Ir5Tl [Cmmm], on the lattice of Pt5Tl by HSE06 → density of electronic states g(E) within roughly 0.2 eV on either side of the Fermi level 0.759 states/eV per atom
Ge2BiGaTe5 [Cm] by HSE06 → electron effective mass 0.21 m_e
LaLu₃Ag₄O₄ [I4mm, no. 107] by r²SCAN → density of electronic states g(E) within roughly 0.4 eV on either side of the Fermi level 0.236 states/eV per atom, highest Gamma-point phonon wavenumber of the calculated cell 617.9 cm^-1
Zn₂SCl₂ [P3̄m1, no. 164] by HSE06+D3 → theoretical minimum vertical band gap 3.305 eV
TaV₃P₂ [I4mm, no. 107] by PET-OMat-S (machine-learned potential) → VRH shear modulus G 75.29 GPa, Young's modulus E in the Hill approximation 201.4 GPa, stiffness matrix element C11 245.0 GPa, stiffness matrix element C12 210.6 GPa, stiffness matrix element C13 142.9 GPa, stiffness matrix element C33 387.0 GPa
TiSnTe₄ [P3m1, no. 156], using the ZrSnTe₄ cell parameters by r2SCAN+D3(BJ) (remark: without LO-TO splitting) → ω_max(Γ) 217 cm^-1
beta-HfMo₂O₈ [C2/c, no. 15], biaxial ε∥ = -1%, (001) plane by PET-OMAD-S (machine-learned potential) → strain-induced change in total energy 1.583 meV/atom, mean in-plane stress σ∥ (positive = tensile) -2.039 GPa
FePd [I4₁/amd, no. 141], +1% equibiaxial strain in (001), other strain components zero by GGA-PBEsol → lowest Γ-point phonon frequency excluding acoustic modes (imaginary reported as negative) 159.8 cm^-1